Calculated properties

r2SCAN ΔSCF on r2SCAN+rVV10 geometries predicts that a surface O atom (bonded to H and 2 Zn; accepting an H bond from O; 0.2 Å above the adsorbate-free surface's top heavy atom; one of 2 alike) beside intact adsorbed SiMe2(NMe2)2 on hydroxyl-terminated wurtzite ZnO(0001) with bridging OH at a surface density of 5.6 nm⁻² (adsorption density 0.92 nm⁻²) (remark: its lab check passed, but had no case like this; the slab has an unscreened polarization field; a bond of the surface opens) has a screening component of the substrate-referenced oxygen 1s binding-energy shift of 0.96 eV.